DFT (r2SCAN) run on Pt₄Au₇Cd in P3m1 finished: atomic volume = 17 Å3/atom
DFT (r2SCAN) run on Cs₂BeTi₃O₈ in Pc finished: atomic volume = 18 Å3/atom
DFT (r2SCAN) run on Sc₅Si₆ in Cmmm finished: atomic volume = 18 Å3/atom
r²SCAN+rVV10 run on CdSiTe₃ in C222₁ finished: atomic volume = 34 Å3/atom